First-principles data

## Th3GeO8 in I-42m
r2SCAN meta-GGA results
E_form: -3.53 eV/atom

## Ti4GeN3 in P63/mmc, (10-12) surface plane
r2SCAN meta-GGA results
surface energy σ: 1.91 J/m2

## Heusler Ni2NbGa, (111) surface plane, non-spin-polarized
r2SCAN meta-GGA results
work function: 4.84 eV

## CsHg4Ga5Se12 in P1, (01-1) surface plane
r²SCAN+rVV10 results
surface energy σ: 0.47 J/m2